Simulation summary

- the aqueous conversion of [In(CH4N2O)(H2O)5]³⁺ (octahedral, singlet, ligand bound by 1 carbonyl O) to [In(CH4N2O)(H2O)6]³⁺ (pentagonal bipyramidal, singlet, ligand bound by 1 carbonyl O), balanced by liquid water; ligand, in any protonation state: urea: ωB97M-V/SMD//B3LYP-D4 with 12 explicit outer waters and a learned potential's vibrations (remark: not checked against measurements; unsure by about 10 kJ/mol) standard ΔG at 25 °C 15.0 kJ mol⁻¹
- a-InGaZnO (In:Ga:Zn = 3:2:1), In atom (bonded to 5 O; to 4 O without the defect; 3.06 Å from the defect) at interstitial H (charge +1; as a hydroxyl; nearest metals In at 2.6 Å, Ga at 2.6 Å, In at 2.8 Å, In at 3.1 Å and In at 3.1 Å): r²SCAN (remark: such values missed their lab check, which had only other elements; a learned potential made the glass; includes a lasting rearrangement of the glass) QCC C_Q for In-115 -240 MHz, electric-field-gradient (EFG) asymmetry η 0.50
- atomic H adsorbed on TiN(111), with a full layer of F in the places of the next N, 1.08 adsorbates per nm²: rev-vdW-DF2 (remark: not checked against measurements; an idealized termination; a bond of the surface opens) E_ads (negative for stable adsorption) -1.38 eV, Ead referenced to 0.5 H2 1.05 eV
- LuSn2 [Cmcm, No. 63], after r2SCAN structural relaxation, unit cell with c < a < b: LAK + Boltzmann transport with a constant mean free path (remark: not checked against measurements) transverse Lorentz-force magnetoresistance Δρ/ρ (mean over three axes, B × MFP = 100 T nm) 2.0 %, transverse Lorentz-force magnetoresistance Δρ/ρ (mean over three axes, B × MFP = 1000 T nm) 46 %, orbital Δρ∥/ρ0 averaged over three axes at Bℓ = 100 T·nm 1.1 %, orbital Δρ∥/ρ0 averaged over three axes at Bℓ = 1000 T·nm 22 %
- 4H-SiC [P63mc], Na on Si's site, 4H polytype, quasi-cubic (k) Si site, charge -3, no free-carrier scattering, 1e20 defects/cm³, averaged over directions: PBEsol (partly with r2SCAN force constants) + T-matrix and Boltzmann transport (remark: the same calculation in r2SCAN missed its lab check on dopants that give free carriers; the defect's scattering is probably a little low; from a small supercell, whose images affect the defect strongly) kL (T = 300 K, boundary scattering length 20 nm) 23.8 W m-1 K-1, kL (T = 300 K, boundary scattering length 100 nm) 50.4 W m-1 K-1, kL (T = 300 K, boundary scattering length 1000 nm) 98.9 W m-1 K-1
- bare Pt(111) versus amorphous SiO2 with 4.1 OH per nm², initial uptake of bis(tert-butylimido)bis(dimethylamido)molybdenum with no inhibitor, precursor at 10 Pa: transition-state theory on r2SCAN+rVV10 (no better than guessing on published processes) (remark: this method missed its lab check on sticking probabilities; first steps on ideal surfaces, not a film's selectivity; one patch of a glass that a learned potential made; the slab has a lower form; this approach missed its lab check on selectivity; uptake on Pt(111) may be too high; uptake on SiO2 may be too high) log10 of the uptake rate ratio of Pt(111) to SiO2 at 150 °C 0.0, log10 of the uptake rate ratio of Pt(111) to SiO2 at 250 °C 0.0, log10 of the uptake rate ratio of Pt(111) to SiO2 at 350 °C 0.0
- amorphous InGaZnO4 with a surface OH density of 6.9 nm⁻², surface Zn atom (bonded to 3 O, and to O of the adsorbate; 1.0 Å below the adsorbate-free surface's top heavy atom) beside the adsorbed product of the step O-Mg(C5H5)* + H2O → O-Mg(OH)* + CpH (earlier: MgCp2 binds at O-H and loses Cp as CpH), adsorbate coverage of 0.86 per nm²: r2SCAN ΔSCF on r2SCAN+rVV10 geometries (remark: its lab check passed, but had no case like this; one small patch, and a learned potential made the glass; the surface is metastable, as it has a lower form; its calibration, in a metal, may not carry over; the product may have lower forms) Zn 2p3/2 core-electron binding energy (CEBE) from the adsorbate-free substrate's vacuum level on a scale anchored to one measured line 1025.75 eV
- amorphous Si3N4 with surface densities of 4.3 NH2 and 4.3 NH per nm², reaction [C5H7O2]* + TiCl4 → Cl* + [C5H7O2]TiCl3 at a full inhibitor layer of acetylacetone (enol) (bound by Hacac + NH2* → C5H7O2* + NH3; 3.4 per nm²), less one molecule per cell,, surface cell area 1.16 nm², p = 10 Pa: transition-state theory on r2SCAN+rVV10 (remark: not checked against measurements; its edge-sharing tetrahedra may be unusually reactive; one patch of a glass that a learned potential made; the slab has a lower form; with estimated vibrations) log10(net TOF / s⁻¹) at 150 °C, without competing reactions -21.3, log10(net TOF / s⁻¹) at 250 °C, without competing reactions -17.4, log10(net TOF / s⁻¹) at 350 °C, without competing reactions -14.8